We ran PET-OMAD-S (machine-learned potential) on gallium substituting for germanium (Ga<sub>Ge</sub>) (next to 2 Ni and 1 Pt) in Zr<sub>2</sub>PtNiGe<sub>4</sub> (Pm, monoclinic) (1/16 substitution) and found that its substitution energy is 0.0 eV. When Co substituting for P in Mg2PN3 (Cmc21) (1 in 6) is calculated with TM (remark: doubtful: it includes the strain energy of another functional's geometry), the substitution energy is 5.1 eV. When tungsten substituting for niobium (W<sub>Nb</sub>) in TaNbRu<sub>4</sub>Rh<sub>2</sub> (P4/mmm, tetragonal) (1/4 substitution) is calculated with optB88-vdW (remark: doubtful: it includes the strain energy of another functional's geometry), the substitution energy is 0.5 eV. We ran PET-OMat-S (machine-learned potential) on vanadium substituting for molybdenum (site 3 of 3) in Ta<sub>6</sub>WMo<sub>5</sub> (C2/m, monoclinic) (1/10 substitution) and found that its substitution energy is 0.4 eV. We ran rev-vdW-DF2 on yttrium substituting for hafnium (Y<sub>Hf</sub>) in 1T-HfTe<sub>2</sub> (P-3m1, trigonal) (1/9 substitution) (remark: doubtful) and found that its substitution energy is -0.9 eV. We ran HSE06 hybrid DFT on silicon substituting for carbon (Si<sub>C</sub>) in V<sub>4</sub>SnC<sub>2</sub>Se (P-6m2, hexagonal) (1/8 substitution) and found that its substitution energy is 2.0 eV. We ran DFT (PBEsol) on platinum substituting for copper (Pt<sub>Cu</sub>) in cuprite Cu<sub>2</sub>O (1/16 substitution) and found that its substitution energy is 0.9 eV. We ran DFT (PBEsol) on Ba substituting for La (3-fold site) in La5Ru2Zn (Fmmm) (1 in 20) and found that its substitution energy is 0.7 eV.